When B20 NiSi(001) [P213] (4.5 Å film) is calculated with r2SCAN (remark: doubtful: it includes the strain energy of another functional's geometry), the surface energy is 1.07 J/m².